compound & case & functional & remark & result \\
\hline
a-InGaZnO$_{4}$ (cooling rate 270 K/ps) & O atom (bonded to 1 In and 2 Ga at 1.84 to 2.14 Å), pristine structure from quench run 7 & r2SCAN & such values missed their lab check; a learned potential made the glass & nuclear quadrupole coupling constant C_Q of ¹⁷O 5.69 MHz; asymmetry parameter of the nuclear quadrupole interaction 0.22 \\
a-InGaZnO (In:Ga:Zn = 2:1:1) & O atom (neighbours Ga at 1.84 Å (which has 4 O), Zn at 1.94 Å (3 O), In at 2.10 Å (6 O); 2.87 Å from the defect) at interstitial H (charge -1; as H on metal; nearest metals Zn at 1.6 Å, Zn at 1.7 Å, In at 2.6 Å, Ga at 2.9 Å and Zn at 3.2 Å) & HSE06 on r2SCAN geometries & such values missed their lab check; a learned potential made the glass; usually not the lowest form at this charge; includes a lasting rearrangement of the glass; the sign means little, as η is near 1 & nuclear quadrupole coupling constant C_Q of ¹⁷O 4.44 MHz; asymmetry parameter of the nuclear quadrupole interaction 0.95 \\
a-InGaZnO (In:Ga:Zn = 4:2:3) & O atom (bonded to 2 In and 1 Zn; to 3 In and 1 Zn without the defect; 1.51 Å from the defect) at interstitial H (charge +1; as a hydroxyl; nearest metals Zn at 2.2 Å, Zn at 2.6 Å, In at 2.6 Å, In at 2.7 Å and In at 2.8 Å) & HSE06 on r2SCAN geometries & such values missed their lab check; a learned potential made the glass & nuclear quadrupole coupling constant C_Q of ¹⁷O 4.33 MHz \\
a-GaZnO (Ga:Zn = 5:1) & O atom (bonded to 3 Ga; 3.12 Å from the defect) at an O vacancy holding two H (charge 0; as two H on metals; the missing O was bonded to 3 Ga; nearest metals Ga at 1.6 Å, Ga at 2.0 Å, Ga at 2.1 Å, Ga at 3.5 Å and Ga at 3.5 Å) & LAK on r2SCAN geometries & such values missed their lab check; a learned potential made the glass & nuclear quadrupole coupling constant C_Q of ¹⁷O 4.96 MHz \\
a-InGaZnO (In:Ga:Zn = 2:1:2) & O atom (bonded to 1 In, 1 Ga and 1 Zn at 1.85 to 2.18 Å), pristine structure from quench run 2 & HSE06 on r2SCAN geometries & such values missed their lab check; a learned potential made the glass; the sign means little, as η is near 1 & nuclear quadrupole coupling constant C_Q of ¹⁷O 4.24 MHz \\
a-InGaO (In:Ga = 1:1) & O atom (bonded to 3 In and 1 Ga; 2.88 Å from the defect) at an O vacancy holding one H (charge -1; as H on metal; the missing O was bonded to 3 In and 1 Ga; nearest metals Ga at 1.7 Å, In at 1.8 Å, In at 2.5 Å, Ga at 3.6 Å and Ga at 3.7 Å) & LAK on r2SCAN geometries & such values missed their lab check; a learned potential made the glass; metals trap two of the electrons, and in HSE06 such forms are almost never as stable as charge +1 & nuclear quadrupole coupling constant C_Q of ¹⁷O 2.67 MHz \\
a-InGaZnO (In:Ga:Zn = 2:3:1) & O atom (bonded to 2 Ga and 1 Zn at 1.85 to 1.97 Å), pristine structure from quench run 1 & r2SCAN & such values missed their lab check; a learned potential made the glass & nuclear quadrupole coupling constant C_Q of ¹⁷O 5.46 MHz; asymmetry parameter of the nuclear quadrupole interaction 0.28 \\
a-GaZnO (Ga:Zn = 1:5) & O atom (of a hydroxyl; neighbours Zn at 1.92 Å (which has 4 O), Zn at 2.03 Å (4 O), Zn at 2.14 Å (4 O); H at 0.993 Å; 0.99 Å from the defect) at interstitial H (charge -1; as a hydroxyl; nearest metals Zn at 2.4 Å, Zn at 2.4 Å, Zn at 2.6 Å, Zn at 2.6 Å and Zn at 2.7 Å) & HSE06 on r2SCAN geometries & such values missed their lab check; a learned potential made the glass; metals trap two of the electrons, and in HSE06 such forms are almost never as stable as charge +1; includes a lasting rearrangement of the glass & nuclear quadrupole coupling constant C_Q of ¹⁷O -5.07 MHz; asymmetry parameter of the nuclear quadrupole interaction 0.76 \\
a-InGaZnO (In:Ga:Zn = 1:1:4) & O atom (bonded to 1 Ga and 2 Zn; 3.58 Å from the defect) at an O vacancy (charge 0; the missing O was bonded to 1 In and 3 Zn; nearest metals Zn at 1.5 Å, Zn at 1.7 Å, In at 1.9 Å, Zn at 2.5 Å and Zn at 3.6 Å) & LAK on r2SCAN geometries & such values missed their lab check; a learned potential made the glass; the sign means little, as η is near 1 & nuclear quadrupole coupling constant C_Q of ¹⁷O -4.39 MHz \\
a-InZnO (In:Zn = 1:3) & O atom (bonded to 1 In and 3 Zn at 1.91 to 2.11 Å), pristine structure from quench run 3 & HSE06 on r2SCAN geometries & such values missed their lab check; a learned potential made the glass & nuclear quadrupole coupling constant C_Q of ¹⁷O 2.34 MHz \\
amorphous In-Zn oxide (In:Zn = 1:1) & O atom (bonded to 2 In and 2 Zn; 3.56 Å from the defect) at an O vacancy (charge +2; the missing O was bonded to 1 In and 3 Zn; nearest metals Zn at 1.9 Å, In at 2.1 Å, Zn at 2.2 Å, Zn at 3.1 Å and Zn at 3.2 Å) & LAK on r2SCAN geometries & such values missed their lab check; a learned potential made the glass & nuclear quadrupole coupling constant C_Q of ¹⁷O 1.02 MHz \\
amorphous In-Ga-Zn oxide (In:Ga:Zn = 5:1:3) & O atom (bonded to 4 In; to 3 In without the defect; 3.73 Å from the defect) at an O vacancy holding one H (charge -1; as H on metal; the missing O was bonded to 3 In and 1 Zn; nearest metals In at 1.9 Å, Zn at 2.3 Å, In at 2.3 Å, In at 2.5 Å and In at 3.7 Å) & LAK on r2SCAN geometries & such values missed their lab check; a learned potential made the glass; it may ionize in a larger cell; metals trap two of the electrons, and in HSE06 such forms are almost never as stable as charge +1 & nuclear quadrupole coupling constant C_Q of ¹⁷O 1.89 MHz \\
a-InZnO (In:Zn = 1:2) & O atom (bonded to 1 In and 2 Zn; to 1 In and 3 Zn without the defect; 2.70 Å from the defect) at interstitial H (charge -1; as a hydroxyl; nearest metals Zn at 2.5 Å, Zn at 2.5 Å, Zn at 2.6 Å, Zn at 2.6 Å and In at 2.7 Å) & r2SCAN & such values missed their lab check; a learned potential made the glass; it may ionize in a larger cell; metals trap two of the electrons, and in HSE06 such forms are almost never as stable as charge +1 & nuclear quadrupole coupling constant C_Q of ¹⁷O 3.72 MHz; asymmetry parameter of the nuclear quadrupole interaction 0.41 \\
a-InGaZnO (In:Ga:Zn = 3:2:1) & O atom (bonded to 1 In, 1 Ga and 1 Zn; 3.95 Å from the defect) at interstitial H (charge +1; as a hydroxyl; nearest metals Ga at 2.4 Å, Ga at 2.7 Å, In at 2.8 Å, Ga at 3.1 Å and Ga at 3.4 Å) & HSE06 on r2SCAN geometries & such values missed their lab check; a learned potential made the glass & nuclear quadrupole coupling constant C_Q of ¹⁷O 5.18 MHz \\
a-InGaO (In:Ga = 3:1) & O atom (bonded to 3 In; 3.92 Å from the defect) at an O vacancy (charge +2; the missing O was bonded to 1 In and 2 Ga; nearest metals Ga at 2.1 Å, In at 2.3 Å, Ga at 2.8 Å, In at 3.4 Å and Ga at 3.4 Å) & r2SCAN & such values missed their lab check; a learned potential made the glass; includes a lasting rearrangement of the glass & nuclear quadrupole coupling constant C_Q of ¹⁷O 5.69 MHz; asymmetry parameter of the nuclear quadrupole interaction 0.37 \\
amorphous In-Ga-Zn oxide (In:Ga:Zn = 2:2:1) & O atom (bonded to 3 In; 3.28 Å from the defect) at interstitial H (charge +1; as a hydroxyl; nearest metals Zn at 2.5 Å, Zn at 2.6 Å, Ga at 2.7 Å, In at 2.7 Å and In at 2.9 Å) & HSE06 on r2SCAN geometries & such values missed their lab check; a learned potential made the glass & nuclear quadrupole coupling constant C_Q of ¹⁷O 5.94 MHz \\